Calculated properties

Task: estimate the r2SCAN meta-GGA result for oxygen interstitial (O_i) in a-In-Ga-Zn-O with In:Ga:Zn = 4:2:3 (mean of the values at the individual sites) (remark: a learned potential made the glass; not checked against measurements; it may sooner change its charge at most sites; a lower hop is often missed).
Answer: lowest single-hop barrier (charge 0, the O-O bond passes to another pair of O) 0.97 eV

Q: What does rev-vdW-DF2 give for the band of the symmetric Ti-O stretch of OH bonded to three Ti (mixed with the Ti-O stretch of O bonded to three Ti; the higher in wavenumber of 2 such; 3 modes per cell) on TiN(111) with a full layer of O on the sites of the next N layer and H on one O in three (0.9 nm² supercell) (remark: an idealized termination)?
A: The mean length of the stretching bonds is 2.133 Å.

Q: What does DD-PBE0 on HSE06 geometries give for a Pd atom occupying a Mg lattice site (Pd(Mg)) in MgO [No. 225] (charge +1, spin 1/2, about D4h symmetry, nucleus: Pd with 6 O at 2.05 to 2.21 Å, part of the defect and with the most spin) (remark: transition-metal guests' couplings missed their lab check; the orbital term is left out, and may be large)?
A: The axial ¹⁰⁵Pd hyperfine coupling b (A∥ = a + 2b) is -38.0 MHz.

Q: What does PBEsol ΔSCF on r2SCAN+rVV10 geometries give for a surface Al atom (bonded to 5 O, and to O of the adsorbate; 1.8 Å below the adsorbate-free surface's top heavy atom) beside intact adsorbed 2,2,6,6-tetramethyl-3,5-heptanedione (enol) on amorphous Al2O3 bearing 7.2 OH groups per square nanometer (adsorbate coverage of 0.45 per nm²) (remark: its lab check passed, but had no case like this; one small patch, and a learned potential made the glass; the surface is metastable, as it has a lower form)?
A: The core-level Al 2p3/2 binding-energy shift (relative to the substrate's own line) is 0.82 eV.

Task: estimate the r2SCAN+rVV10 result for a shorted capacitor of wurtzite Al0.86Sc0.14N (0001) between Mo-ended MoN(0001) electrodes (8 cation planes thick, ordered alloy with zigzag chains of the rarer cation, NiAs-type MoN strained to fit the film, abrupt single-domain model) (remark: the same calculation in HSE06 missed its lab check).
Answer: electron barrier (interface that the polarization points away from) 1.50 eV, electron barrier (interface that the polarization points toward) 2.09 eV, hole barrier (interface that the polarization points away from) 2.42 eV and hole barrier (interface that the polarization points toward) 1.83 eV

Q: What does DFT (PBEsol) give for the band of the rock of CH3 bonded to Si (mixed with the antisymmetric Si-C stretch of CH3 bonded to Si; the 2nd highest in wavenumber of 3 such; 2 modes per cell) at the reacting site before the step O-SiMe3* + Si2Cl6 → O-Si(SiCl3)Cl2* + SiMe3Cl (earlier: SiMe3(NMe2) binds at O-H and loses NMe2 as HNMe2; SiCl3 = trichlorosilyl) on alpha-cristobalite SiO2 (101) surface carrying 4.9 × 10¹⁴ single silanols/cm² (1.6 nm² supercell) (remark: not checked against measurements; rough, from few k-points)?
A: The infrared intensity (per cell, summed over both in-plane directions) is 82 km/mol.

Task: estimate the optB86b-vdW on r2SCAN geometries result for vacancy-mediated migration of Ge in HfC [No. 225] (substituting for Hf, as a complex with a vacant Hf site) (remark: the same calculation in r2SCAN missed its lab check).
Answer: activation energy of diffusion at a fixed vacancy concentration 3.00 eV

Q: What does LC-ωPBE-D3(BJ)/SMD//B3LYP-D4 give for the aqueous cleavage of the Si-O bond of SiF3-OSiH3 (a cluster model of SiO2) by water (helped by acetic acid) (3 further explicit waters, etchant at 1 mol/L, associative path) (remark: this method missed its lab check; no saddle was found, so a constrained structure stands in for it)?
A: The Gibbs energy of the first transition state relative to the separated reactants (Si-O forms, 25 °C) is 28.0 kJ/mol.

Q: What does r2SCAN meta-GGA give for an H atom (neighbours Zn at 1.58 Å (which has 3 O), Zn at 1.80 Å (5 O); nearest O at 2.59 and 2.81 Å) at interstitial H (charge -1; as H on metal; nearest metals Zn at 1.6 Å, Zn at 1.8 Å, Ga at 3.1 Å, Ga at 3.2 Å and Zn at 3.3 Å) in amorphous Ga-Zn oxide (Ga:Zn = 1:1) (remark: such values missed their lab check, which had only other elements; a learned potential made the glass; usually not the lowest form at this charge)?
A: The quadrupole coupling C_Q of ²H is 0.073 MHz and the field-gradient asymmetry η is 0.26.

Q: What does optB88-vdW//rev-vdW-DF2 give for the formation of SiBrCl* and Cl* from adsorbed SiBrCl2 on (010)-oriented ScSi with Sc/Si surface termination (Miller indices for c < a < b) (remark: not checked against measurements)?
A: The reaction energy (each species adsorbed separately) is -1.26 eV.

Task: estimate the transition-state theory with Eckart tunneling on PW6B95-D3(BJ)//ωB97X-D3(BJ) result for the gas-phase ligand exchange NiCp(NO) + Al(CH3)3 → Ni(CH3)(NO) + Al(CH3)2Cp (remark: not checked against measurements; in ωB97M-V at 300 °C it's limited by the products' separation, so only an upper bound; spin-contaminated; overstated, as the saddle lies below the reactants).
Answer: log10 of the rate constant in cm³ molecule⁻¹ s⁻¹ (100 °C, high-pressure limit) -27.2, log10 of the rate constant in cm³ molecule⁻¹ s⁻¹ (200 °C, high-pressure limit) -23.1, log10 of the rate constant in cm³ molecule⁻¹ s⁻¹ (300 °C, high-pressure limit) -20.4 and log10 of the rate constant in cm³ molecule⁻¹ s⁻¹ (400 °C, high-pressure limit) -18.5

Task: estimate the DD-r2SCAN result for the Al–C complex (Al(Si)–C(Si)) in beta-Si3N4 (lowest-energy configuration for each charge state) (remark: the pair may not be bound; the supercell may bias an open shell's anisotropy; not checked against measurements).
Answer: lowest principal value of the elastic dipole (positive if it expands the crystal) (charge -2, Fermi level at the valence band top) -7.0 eV, middle principal value of the elastic dipole (positive if it expands the crystal) (charge -2, Fermi level at the valence band top) -1.4 eV and highest principal value of the elastic dipole (positive if it expands the crystal) (charge -2, Fermi level at the valence band top) 16.8 eV

Q: What does CCSD(T)//ωB97X-D3(BJ) give for the gas-phase dissociative electron attachment e⁻ + C2F5CH2OH → CF3CFCH2OH + F⁻ (parent molecule: 2,2,3,3,3-pentafluoro-1-propanol) (remark: not checked against measurements)?
A: The thermochemical threshold energy at 0 K is 1.73 eV.

Q: What does r2SCAN+rVV10 give for (100)-(2×1) Si0.5Ge0.5 with a single H on each dimer atom, having adsorbed 2.4 HCl per nm² (surface unit cell of 1.23 nm²) (remark: a rebuilt layer, which a real surface needn't reach; one random arrangement of the alloy)?
A: The mean Bader charge before the modification (surface Ge bonded to 1 H of the added atoms) is 0.09 e, the mean Bader charge after the modification (surface Ge bonded to 1 H of the added atoms) is 0.45 e, the mean length of the intact back bonds to Ge, Si before the modification (surface Ge bonded to 1 H of the added atoms) is 2.412 Å and the mean length of the intact back bonds to Ge, Si after the modification (surface Ge bonded to 1 H of the added atoms) is 2.385 Å.

Task: estimate the r2SCAN+rVV10 result for the etch step Br2(g) → Br (on a further Br) + Br (on the site's neighbour Br and a further Br), with none of the surface's bonds parted (the first reaction of Br2 near the Ge-Ge back bond of (*Ge)3GeBr) on bromine-terminated germanium (111) with one Ge-Br bond per top-layer atom (1.25 nm² supercell) (remark: so low a frequency is only rough).
Answer: lower bound on the transition state's imaginary frequency 148 cm-1

Task: estimate the r2SCAN+rVV10 result for the reaction Si-O + NH3 → Si-NH2 + H-O of one molecule with one Si-O bond in vitreous Hf2Si2O5N2 (at one 1.61 Å bond picked for a low product, with the attacked Si bonded to 3 O and 1 N, and the leaving O to 1 Si and 1 Hf at an angle of 97° to the bond, with the molecule beside it, before it reacts) (remark: a learned potential made the glass; other bonds change too).
Answer: Bader charge of the attacked Si 3.20 e, Bader charge of the leaving O -1.49 e, Bader charge of the molecule's N -1.41 e and Bader charge of the transferred H 0.44 e